Simulation summary

LDA predicts that tetragonal InPdCoHf in P4_2/mmc (remark: doubtful) has a density of states within about 0.4 eV of the Fermi level of 0.698 states/eV per atom, a spin polarisation near the Fermi level of -7.55 % and a largest spin moment on one atom of 0.624 μB. BEEF-vdW predicts that Hf3Ge2SiN8 in R3m has a density of states within about 0.4 eV of the Fermi level of 0.113 states/eV per atom. r2SCAN predicts that orthorhombic ZnIn5 in Pmma (on the lattice of Mg5Zn) has a density of states within about 0.4 eV of the Fermi level of 0.425 states/eV per atom. HISS predicts that Hf2Zr2RuRh3 in Pm (Amm2 order with 40% unlike pairs) has a density of states within about 0.4 eV of the Fermi level of 0.311 states/eV per atom. r2SCAN+rVV10 gives monoclinic PtHf3S4Te4 in P2/m a density of states within about 0.4 eV of the Fermi level of 0.258 states/eV per atom. GAM gives HfTaO4 in P4/nmm (remark: doubtful: the average over energy may be far from the value at the Fermi level itself, and can even change the other way) a density of states within about 0.4 eV of the Fermi level of 0.699 states/eV per atom. N12 gives tetragonal In5Ni in I4/mcm (+1.5% biaxial strain in the (001) plane) a density of states within about 0.4 eV of the Fermi level of 0.375 states/eV per atom. vdW-DF-cx predicts that monoclinic PdCuCoY4 in P2/m has a density of states within about 0.4 eV of the Fermi level of 0.822 states/eV per atom. r2SCAN predicts that monoclinic PdNi3PtZr in Cc has a density of states within about 0.4 eV of the Fermi level of 0.930 states/eV per atom and an energy relative to the R3m order of -3.917 meV/atom. r2SCAN gives tetragonal Bi3Ba7S2 in I4/mmm a density of states within about 0.4 eV of the Fermi level of 0.445 states/eV per atom. PBEsol predicts that monoclinic RuV10 in C2/m (-1% biaxial strain in the (001) plane) has a density of states within about 0.4 eV of the Fermi level of 1.275 states/eV per atom, an energy relative to the unstrained cell of 1.461 meV/atom and a mean in-plane stress, positive in tension of -1.949 GPa. SOGGA predicts that Ni3Ag6InSb in Cm (+1% uniaxial strain along [010]) has a density of states within about 0.4 eV of the Fermi level of 0.544 states/eV per atom. HISS predicts that rhombohedral Ni2CoRuSi8 in R-3m (at 9 GPa) has a density of states within about 0.4 eV of the Fermi level of 0.181 states/eV per atom. AM05 predicts that monoclinic ordered ZrMoSi0.25Ge0.75 in Pm has a density of states within about 0.4 eV of the Fermi level of 0.492 states/eV per atom. r2SCAN predicts that orthorhombic Cu4Co4TaTi3 in Pmm2 has a density of states within about 0.4 eV of the Fermi level of 0.893 states/eV per atom. MS-B86bl gives tetragonal AuPt9Mg2 in P4/mmm a density of states within about 0.4 eV of the Fermi level of 0.744 states/eV per atom. PBEsol predicts that orthorhombic Ni5Co4FeMn2 in Pmm2 (-1.5% biaxial strain in the (001) plane) has a density of states within about 0.4 eV of the Fermi level of 1.258 states/eV per atom, a spin polarisation near the Fermi level of 6.88 %, a largest spin moment on one atom of 2.726 μB, an energy relative to the unstrained cell of 4.476 meV/atom and a mean in-plane stress, positive in tension of -4.394 GPa. r2SCAN-L predicts that NaLaNiCuAs2 in P-6m2 has a density of states within about 0.4 eV of the Fermi level of 0.533 states/eV per atom. LDA (VWN) gives orthorhombic Mn6CrTi5 in Immm a density of states within about 0.4 eV of the Fermi level of 0.964 states/eV per atom. HSE06 predicts that orthorhombic MoNb11 in Immm has a density of states within about 0.4 eV of the Fermi level of 1.024 states/eV per atom. SCAN gives orthorhombic Pt6GeSi2 in Cmcm a density of states within about 0.4 eV of the Fermi level of 0.257 states/eV per atom. PBEsol predicts that tetragonal MnPtHf in I4mm has a density of states within about 0.4 eV of the Fermi level of 0.660 states/eV per atom, a shear modulus (Hill average) of 63.01 GPa, a Young's modulus (Hill average) of 167.5 GPa, a highest zone-centre vibration of the computed cell of 219.2 cm⁻¹, a largest spin moment on one atom of 3.267 μB and a Poisson's ratio (Hill average) of 0.329. HSE06 gives ScAu6Zn in C2/m (P4/mmm order) a density of states within about 0.4 eV of the Fermi level of 0.364 states/eV per atom. LDA gives monoclinic Au8Fe3 in C2/m (on the lattice of Fe3Pd8) a density of states within about 0.4 eV of the Fermi level of 0.882 states/eV per atom, a spin polarisation near the Fermi level of -67.21 % and a largest spin moment on one atom of 2.760 μB. PBEsol predicts that orthorhombic Al7Pt5 in Amm2 has a density of states within about 0.4 eV of the Fermi level of 0.338 states/eV per atom. HSE06 gives SrCoIn in Pnma a density of states within about 0.4 eV of the Fermi level of 0.641 states/eV per atom, a shear modulus (Hill average) of 22.23 GPa, a Young's modulus (Hill average) of 57.88 GPa, a Poisson's ratio (Hill average) of 0.302, a longitudinal speed of sound in a polycrystal of 3.512 km/s and a transverse speed of sound in a polycrystal of 1.872 km/s. EV93 predicts that orthorhombic IrFeCaGe2 in F222 (F222 order) has a density of states within about 0.4 eV of the Fermi level of 0.651 states/eV per atom, a spin polarisation near the Fermi level of -28.01 % and a largest spin moment on one atom of 2.283 μB. LDA gives orthorhombic NiCoTa4 in Cmme a density of states within about 0.4 eV of the Fermi level of 0.934 states/eV per atom. rMS-RPBEl predicts that monoclinic Si5Ge6C in Pm (at 6 GPa) has a density of states within about 0.4 eV of the Fermi level of 0.057 states/eV per atom. PBEsol predicts that tetragonal Ni2PtFe2Mn in P4mm (+2% biaxial strain in the (001) plane) (remark: doubtful) has a density of states within about 0.4 eV of the Fermi level of 0.961 states/eV per atom, a largest spin moment on one atom of 3.328 μB, an energy relative to the unstrained cell of 6.282 meV/atom and a mean in-plane stress, positive in tension of 4.085 GPa. r2SCAN gives rhombohedral AuPd2Sr4 in R3m (R3m order with 75% unlike pairs) a density of states within about 0.4 eV of the Fermi level of 0.531 states/eV per atom and an energy relative to the R-3m order with 100% unlike pairs of -4.015 meV/atom. OFR2 gives orthorhombic CrAgF5 in Immm (no spin) (remark: doubtful: the average over energy may be far from the value at the Fermi level itself, and can even change the other way) a density of states within about 0.4 eV of the Fermi level of 1.048 states/eV per atom.